Calculated properties

Al1 Sn3 Ta2 [Fmm2, #42] by r²SCAN -> mean distance from Al to its 15 nearest neighbours 3.370 Å